First-principles data

r2SCAN+rVV10 gives the (010) orthorhombic BiVO4 surface (5.9 Å thick layer) an ionization potential of 7.7 eV.
HSE06 gives the (010) KCNSe surface [P21/c] (11.2 Å thick layer) an ionization potential of 6.0 eV.
r²SCAN gives the (100) CuNiO2 surface [C2/m] (12.1 Å thick layer) (remark: doubtful) an ionization potential of 5.0 eV.
rMS-RPBEl predicts that a neutral fluorine-site vacancy in a sheet of CuF3 (32-atom simulation cell) (remark: doubtful) has an ionization potential of 8.6 eV.
r2SCAN+rVV10 gives the (010) surface of Mn2ZrWO8 [Cmmm] (7.0 Å film) (remark: not the ground state) an ionization potential of 6.7 eV.
GGA-PBEsol predicts that the (100) CsK2AsO4 surface [I-42m] (9.6 Å thick layer) has an ionization potential of 5.3 eV.
HSE06 predicts that a neutral P vacancy in a sheet of ZrP2O6F2 (33-atom cell) has an ionization potential of 7.5 eV.
GGA-PBEsol predicts that the (010) LiTlZnSe2 surface [C2/m] (4.1 Å thick layer) has an ionization potential of 5.1 eV.
GGA-PBEsol predicts that the (110) InP surface (18.7 Å thick layer) has an ionization potential of 5.2 eV. When it is measured, the ionisation energy is 5.77 eV (single crystal, (110) face, 1x1 surface).
r²SCAN gives the (111) antifluorite Mg2Ge surface (7.4 Å thick layer) an ionization potential of 3.4 eV.
HISS gives the (110) surface of K2NaRhF6 [Fm-3m] (8.9 Å film) an ionization potential of 7.7 eV.
r²SCAN gives the (10-10) MgPb3S2Se2 surface [R-3m] (5.9 Å thick layer) an ionization potential of 5.0 eV.
vdW-DF3-opt2 predicts that an ultrathin sheet of Zr3S2Se3Te has an ionization potential of 5.4 eV.
GGA-PBEsol predicts that the (100) ordered Rb0.5Li0.5Cl surface [P4/nmm] (4.7 Å thick layer) has an ionization potential of 6.6 eV.
HSE06 predicts that an ultrathin sheet of Hf2TiS2Se4 has an ionization potential of 6.1 eV.
HSE06 gives an ultrathin sheet of YFBr2 an ionization potential of 8.3 eV.
HSE06 gives the (101) surface of LaRhAsF [P4/nmm] (3.6 Å film) an ionization potential of 4.0 eV.
GGA-PBEsol gives the (010) Ba2SrWO6 surface [C2/m] (9.0 Å thick layer) an ionization potential of 5.2 eV.
r²SCAN predicts that the (110) m-ZrO2 surface (7.3 Å thick layer) has an ionization potential of 6.3 eV.
HSE06 predicts that the (100) In2AlN3 surface [I-4m2] (6.7 Å thick layer) has an ionization potential of 5.8 eV.
r2SCAN+D3(BJ)-ATM predicts that an ultrathin sheet of GaBNP [C2/m] (3L) has an ionization potential of 5.5 eV.
r²SCAN gives the (010) ScIn2N3 surface [Immm] (9.3 Å thick layer) an ionization potential of 4.2 eV.
HSE06 gives molybdenum-site tungsten (8-fold site) in a sheet of MoSTe (on 1 of 12 sublattice sites) an ionization potential of 5.5 eV.
HSEsol predicts that the (010) LiSeAsS surface [Cm] (7.9 Å thick layer) has an ionization potential of 5.7 eV.
GGA-PBEsol gives the (010) Sr3As2 surface [Immm] (11.9 Å thick layer) an ionization potential of 3.0 eV.
optPBE-vdW predicts that the (110) Ba2Sn3O8 surface [C2/m] (5.7 Å thick layer) has an ionization potential of 5.0 eV.
HISS+SOC predicts that the (010) RbHg2InTe4 surface [I222] (4.4 Å thick layer) has an ionization potential of 5.9 eV.
HSE03 gives the (010) K2AgAuS2 surface [C2/m] (9.5 Å thick layer) an ionization potential of 4.9 eV.
WC predicts that the (110) Cs2KNiF6 surface [Fm-3m] (6.3 Å thick layer) has an ionization potential of 4.7 eV.
HISS+SOC predicts that the (001) surface of Rb3Cd2Cl7 [I4/mmm] (13.1 Å film) has an ionization potential of 7.3 eV.
GGA-PBEsol gives the (010) SrWO4 surface [P2/c] (17.3 Å thick layer) an ionization potential of 6.9 eV.
HLE17 gives an ultrathin sheet of Mg3Sn5O8 [Cmm2] (1 layer thick) (remark: doubtful) an ionization potential of 5.9 eV.